DFT results

L21 TiFe2Sn(110) (8.4 Å film) was studied in MACE-MPA-0 (machine-learned potential), where its specific surface energy equals 1.9 J m-2.

Ru3Ga(100) (space group I4/mmm) (5.6 Å film) was studied in LDA (remark: doubtful: it includes the strain energy of another functional's geometry), where its specific surface energy equals 2.9 J m-2.

Zr2CSn MAX phase(11-20) (6.7 Å film) was studied in r2SCAN (remark: doubtful: it includes the strain energy of another functional's geometry), where its specific surface energy equals 2.0 J m-2.

YSc2In2N5(100) (space group C2/m) (14.0 Å film) was studied in r2SCAN, where its specific surface energy equals 2.4 J m-2.

GaAl2P2N(100) (space group Imm2) (9.0 Å film) was studied in LDA (remark: doubtful: it includes the strain energy of another functional's geometry), where its specific surface energy equals 1.1 J m-2.

A (110) slab of sphalerite (ZnS) (7.7 Å film) was studied in r2SCAN, where its specific surface energy equals 0.5 J m-2.

Within PBEsol+D3(BJ)-ATM, zincblende AlAs(110) (10.1 Å film) is found to have a specific surface energy of 1.1 J m-2.

Within PBEsol, zincblende CdS(110) (6.2 Å film) is found to have a specific surface energy of 0.5 J m-2.

Hf2TaC3(10-10) (space group P-3m1) (5.6 Å film) was studied in PBEsol, where its specific surface energy equals 3.9 J m-2.

Within PBE+D3, the (010) surface of Hg2Zn3SeTe4 (space group Imm2) (8.7 Å film) (remark: doubtful: it includes the strain energy of another functional's geometry) is found to have a specific surface energy of 0.4 J m-2.

NiRu(110) (space group P4/mmm) (7.2 Å film) was studied in RPBE (remark: doubtful: it includes the strain energy of another functional's geometry), where its specific surface energy equals 2.4 J m-2.

Within PET-MAD-S 1.6 (machine-learned potential), Ca2SnO4(010) (space group Pbam) (4.8 Å film) is found to have a specific surface energy of 1.5 J m-2.

Cs2SnI6 double perovskite(111) (20.9 Å film) was studied in r2SCAN (remark: doubtful: it includes the strain energy of another functional's geometry), where its specific surface energy equals 0.1 J m-2.

Within LDA, Sn3CGe2(11-20) (space group P3m1) (6.1 Å film) (remark: doubtful: it includes the strain energy of another functional's geometry) is found to have a specific surface energy of 0.6 J m-2.

ordered W0.5Mo0.5(001) (space group P21/m) (15.4 Å film) was studied in r2SCAN (remark: doubtful: it includes the strain energy of another functional's geometry), where its specific surface energy equals 3.6 J m-2.

Within WC, the (11-20) surface of MnZnO2 (space group P-6m2) (7.1 Å film) (remark: not the ground state; doubtful: it includes the strain energy of another functional's geometry) is found to have a specific surface energy of 1.1 J m-2.

Within r2SCAN, MnP-type IrSi(001) (12.5 Å film) (remark: doubtful: it includes the strain energy of another functional's geometry) is found to have a specific surface energy of 2.4 J m-2.

Within PET-MAD-S 1.6 (machine-learned potential), Hf2TiN3(110) (space group I4/mmm) (4.5 Å film) is found to have a specific surface energy of 1.5 J m-2.

Experimentally, Si3N4 (phase not stated) has a mean surface energy of 1.8 J/m² (clean powder surface). beta-Si3N4(0001) (5.8 Å film) was studied in SevenNet-l3i5+D3(BJ) (machine-learned potential), where its specific surface energy equals 3.0 J m-2.

Within PW91, AlSb(100) (space group I-4m2) (5.5 Å film) (remark: doubtful: it includes the strain energy of another functional's geometry) is found to have a specific surface energy of 0.2 J m-2.

Within PBEsol, the (10-10) surface of Ru2B3 (space group P63/mmc) (10.0 Å film) is found to have a specific surface energy of 2.9 J m-2.

The (010) surface of LiLa2TaO6 (space group P21/c) (5.8 Å film) was studied in SevenNet-l3i5 (machine-learned potential), where its specific surface energy equals 0.9 J m-2.

AuCu4Al5(010) (space group Cm) (8.2 Å film) was studied in r2SCAN, where its specific surface energy equals 1.3 J m-2.

Fe2Si(001) (space group I4/mmm) (8.8 Å film) was studied in WC (remark: doubtful: it includes the strain energy of another functional's geometry), where its specific surface energy equals 3.0 J m-2.